DFT results

r2SCAN+rVV10 gives β-phase Si<sub>3</sub>N<sub>4</sub>(10-10) with 4.5 NH<sub>2</sub> and 4.5 NH per square nanometre and HBr adsorbed on it (coverage 0.76 per nm², reacted: split into Br (unbound) and H (on N), 1 Br-H bond opened) (remark: not checked against measurements; other products may be lower) an energy of reactive adsorption from the gas phase, negative for exothermic adsorption of -1.77 eV.